DFT results

Crystal & Space group & Theory & Result \\
\hline
tetragonal AlRh$_5$Y$_2$B$_2$ & P4/mbm, no. 127 & DFT-r2SCAN & principal EFG component V$_{zz}$ at the Y site 10.1 ×10²¹ V/m²; Y quadrupolar asymmetry parameter η$_Q$ 0.45; principal EFG component V$_{zz}$ at the Al site 1.71 ×10²¹ V/m²; Al quadrupolar asymmetry parameter η$_Q$ 0.00; magnitude of e²qQ/h at the Al site 6.05 MHz; highest nuclear quadrupole resonance frequency of aluminum 1.81 MHz \\
tetragonal Pt$_4$PdRh$_3$ & I4/mmm, no. 139 & DFT-r2SCAN & Rh 4d orbital occupancy per atom 8.2; DOS-weighted average of E − E$_F$ over occupied Rh 4d states -2.72 eV; Pd 4d orbital occupancy per atom 9.2; DOS-weighted average of E − E$_F$ over occupied Pd 4d states -3.06 eV; Pt 5d orbital occupancy per atom 8.9; DOS-weighted average of E − E$_F$ over occupied Pt 5d states -3.62 eV \\
monoclinic Ta$_2$CrSe$_6$ & C2/m, no. 12 & r²SCAN+rVV10 & principal EFG component V$_{zz}$ at the Cr site 2.37 ×10²¹ V/m²; Cr quadrupolar asymmetry parameter η$_Q$ 0.99; magnitude of e²qQ/h at the Cr site 8.58 MHz; highest nuclear quadrupole resonance frequency of chromium 4.94 MHz; principal EFG component V$_{zz}$ at the Ta site -15.7 ×10²¹ V/m²; Ta quadrupolar asymmetry parameter η$_Q$ 0.05 \\
monoclinic CeLa$_2$K$_3$S$_6$ & C2/m, no. 12 & r²SCAN+rVV10 & m$_e$* (⊥ ab) 1.0 m0; electron m* (∥ a) 1.2 m0; electron m* (∥ b) 1.3 m0 \\
half-Heusler InLiSi & - & DFT-r2SCAN & theoretical bandgap 0.40 eV \\
trigonal IrTlIO$_6$ & P312, no. 149 & DFT-HSE06 & theoretical bandgap 1.54 eV \\
tetragonal Co$_2$SrP$_2$N & I4/mmm, no. 139 & DFT-r2SCAN & principal EFG component V$_{zz}$ at the Sr site 0.44 ×10²¹ V/m²; Sr quadrupolar asymmetry parameter η$_Q$ 0.00; magnitude of e²qQ/h at the Sr site 3.25 MHz; highest nuclear quadrupole resonance frequency of strontium 0.542 MHz; principal EFG component V$_{zz}$ at the Co site -4.39 ×10²¹ V/m²; Co quadrupolar asymmetry parameter η$_Q$ 0.00 \\
rhombohedral SnMg$_3$Sc$_4$ & R$\bar{3}$m, no. 166 & DFT-r2SCAN & Sc 3d PDOS at E$_F$ (states/eV/Sc atom) 1.10; Sn 5s PDOS at E$_F$ (states/eV/Sn atom) 0.003; Sn 5p PDOS at E$_F$ (states/eV/Sn atom) 0.079 \\
Sr2NiSi3 & Fmmm & DFT-r2SCAN & real dielectric function ε$_1$(633 nm) 2.4; imaginary part of the dielectric function at 633 nm 9.4 \\
tetragonal Rh$_2$CaSb$_2$ & P4/nmm, no. 129 & DFT-r2SCAN & mean net atomic charge of Ca from Bader analysis 1.45 e; mean net atomic charge of Rh from Bader analysis -0.81 e; mean net atomic charge of Sb from Bader analysis 0.09 e \\
RhPtSe4 & C2/m, monoclinic & r²SCAN+rVV10 & average Bader volume per Pt atom 17.8 Å^3; average Bader volume per Rh atom 15.5 Å^3; average Bader volume per Se atom 21.6 Å^3 \\
tetragonal IrBa$_2$N & I$\bar{4}$2d, no. 122 & r²SCAN+rVV10 & average volume per atom 30.0 Å^3/atom \\
orthorhombic Pu$_2$Rb$_2$Br$_7$ & Cmmm, no. 65 & r²SCAN+U & plasma energy 0.28 eV; RMS Fermi velocity 0.35 ×10⁵ m/s; λ × ρ$_0$ 234 ×10⁻¹⁶ Ω m²; smallest intraband plasma frequency 0.04 eV; Drude plasma energy (maximum over directions) 0.45 eV; ρλ product along the best axis 107 ×10⁻¹⁶ Ω m² \\
rhombohedral Ba$_4$As$_2$I & R$\bar{3}$m, no. 166 & r²SCAN+rVV10 & plasma energy 1.21 eV; RMS Fermi velocity 3.28 ×10⁵ m/s; λ × ρ$_0$ 114 ×10⁻¹⁶ Ω m²; smallest intraband plasma frequency 0.26 eV; Drude plasma energy (maximum over directions) 1.46 eV; ρλ product along the best axis 77.8 ×10⁻¹⁶ Ω m² \\
PdAu6Zn & I4/mmm & DFT-r2SCAN & Pd 4d PDOS at E$_F$ (states/eV/Pd atom) 0.25; Au 5d PDOS at E$_F$ (states/eV/Au atom) 0.096; Zn 3d PDOS at E$_F$ (states/eV/Zn atom) 0.007 \\
monoclinic Pu$_3$LaCs$_2$O$_{12}$ & C2/m, no. 12 & DFT-HSE06 & theoretical bandgap 2.48 eV \\